Crystal; Symmetry; Method; Volume [A^3/atom]
CdPF6Cl; #1; r2SCAN+rVV10; 14.0